| Crystal | Space group | System | Theory | Remark | Result | lab value |
|---|---|---|---|---|---|---|
| HfTiSe2Te2 | - | sheet, +0.5% uniaxial strain along a shortest lattice vector | PBEsol | doubtful | D(E) averaged from about 0.2 eV below to about 0.2 eV above EF 0.284 states/eV per atom | - |
| Fe3Co2Ni | P4/mmm | +1.8% shear strain between [100] and [001] | PBEsol | - | D(E) averaged from about 0.2 eV below to about 0.2 eV above EF 1.055 states/eV per atom; spin polarisation of the electronic states near the Fermi level -74.20 %; maximum local spin moment 2.705 μ_B; energy difference ΔE with respect to the unstrained lattice 1.433 meV atom⁻¹; σ_shear 2.325 GPa | - |
| indium antimonide-I | - | - | LDA | - | bulk modulus B 47 GPa | bulk modulus 47 GPa (zincblende) |
| Zn3SSeTe | P3m1 | -0.5% biaxial strain in the (0001) plane | Stillinger-Weber (force field) | - | energy difference ΔE with respect to the unstrained lattice 0.727 meV atom⁻¹; direction-averaged in-plane stress σip (positive for tension) -0.976 GPa | - |